B2GP-PLYP-D3(BJ)//ωB97X-D3(BJ) run on gas-phase dissociative ionization e⁻ + GaMe2(acac) → GaMe2⁺ + acac + 2 e⁻, acac: acetylacetonato (remark: not checked against measurements) finished: thermochemical threshold energy at 0 K = 10.74 eV
ωB97M-V//ωB97X-D3(BJ) run on gas-phase ion-pair formation e⁻ + Rh(acac)(C4H6) → Rh(C4H6)⁺ + acac⁻ + e⁻, acac: acetylacetonato, ligand: butadiene (remark: not checked against measurements) finished: thermochemical threshold energy at 0 K = 7.74 eV